Simulation summary

Formula & Case & Method & Result \\
\hline
inverse Heusler CoFe$_{2}$Ge & - & PBEsol & density of states N(E) averaged over approximately E$_{F}$ ± 0.4 eV 0.641 states/eV per atom; spin polarisation in the vicinity of the Fermi level 0.07 %; maximum spin magnetic moment on a single atom 2.658 μB \\
perovskite OsNaO$_{3}$ & (100)-oriented surface, 10.7 Å film & HSEsol+SOC & density of states N(E) averaged over approximately E$_{F}$ ± 0.4 eV 0.218 states/eV per atom \\